DFT results

| crystal | space group | case | measured | method | remark | result |
|---|---|---|---|---|---|---|
| SrLa2Sn2 | No. 127 | In_{Sn} defect, 1 in 12 | - | r²SCAN+rVV10 | - | density of electronic states g(E) within roughly 0.4 eV on either side of the Fermi level 0.695 states/eV per atom |
| FeRh3Al2 | No. 123 | - | - | BEEF-vdW | - | density of electronic states g(E) within roughly 0.4 eV on either side of the Fermi level 0.531 states/eV per atom; spin polarisation of the electronic states near the Fermi level -57.02 %; largest atomic spin magnetic moment 3.106 μ_B |
| RbScS2O8 | No. 147 | H_{i}^0 defect, 36-atom cell, from the pure elements | - | MACE-MPA-0 (machine-learned potential) | - | ΔEf 2.2 eV |
| Hf5CoZn4 | P4/mmm | (110) surface, 4.6 Å film | - | DFT (LDA) | doubtful: it includes the strain energy of another functional's geometry | surface energy per unit area 2.3 J/m2 |
| Mg2HgZnTe4 | No. 6 | Mg_{i}^0 defect, 32-atom cell | - | SOGGA11-X | - | calculated maximum gap around the Fermi energy 2.611 eV; calculated occupied-unoccupied gap 2.611 eV |
| MgVO3 | No. 63 | Nb_{V} defect, 1 in 8 | - | PBEsol+U | - | total spin moment per cell 7.999 μ_B; largest atomic spin magnetic moment 1.153 μ_B |
| Y2Zn3 | Cmcm | - | - | DFT (r2SCAN) | - | D_calc 5.796 g/cm3; average distance from each atom to its closest neighbor 2.745 angstrom; lattice parameter a 3.672 angstrom; unit-cell parameter b 26.55 angstrom; c-axis lattice parameter 4.396 angstrom; mean Zn–neighbor distance (2 nearest neighbors) 2.558 angstrom |
| Ta2Cr2O11 | No. 166 | ultrathin sheet, 1 layer | - | N12-SX | - | calculated bandgap energy 3.3 eV |
| Fe6GaGe | No. 225 | - | - | LDA (VWN) | doubtful: it includes the strain energy of another functional's geometry | ΔE_mix vs. Pm-3m Fe3Ge and Pm-3m Fe3Ga -12.65 meV/atom |
| actinium oxychloride (1 0 0) | No. 129 | 8.4 Å film | - | hybrid DFT (HSE06) | - | calculated bandgap energy 5.0 eV |
| beta′-molybdic oxide | No. 14 | Au_{Mo} defect (6-fold site), 1 in 8 | - | WC | - | total spin moment per cell 1 μ_B; largest atomic spin magnetic moment 0.687 μ_B |
| Cs3GaF6 | R-3 | - | - | DFT-PBEsol | - | calculated maximum gap around the Fermi energy 6.036 eV; calculated occupied-unoccupied gap 6.036 eV |
| BaScP | P4/nmm | - | - | PET-MAD-S 1.6 (machine-learned potential) | - | lowest zone-center optical phonon frequency (negative if imaginary) 49.24 1/cm |
| Na2In2SiS6 | Cc | - | band gap = 3.27 eV (monoclinic) | DD-r²SCANH | - | calculated maximum gap around the Fermi energy 4.435 eV; calculated occupied-unoccupied gap 4.435 eV |
| Pb4SnS4Se | No. 12 | - | - | hybrid DFT (HSE06) | - | calculated maximum gap around the Fermi energy 0.577 eV; calculated occupied-unoccupied gap 0.577 eV |
| HInO2 | No. 198 | Pb_{In} defect, 1 in 8 | - | PET-OMat-S (machine-learned potential) | - | substitutional energy 2.0 eV |